First-principles data

At the MACE-MPA-0+D3(BJ) (machine-learned potential) level, BiSb3P4S4 (space group P1) shows an energy of formation of -0.1 eV/atom.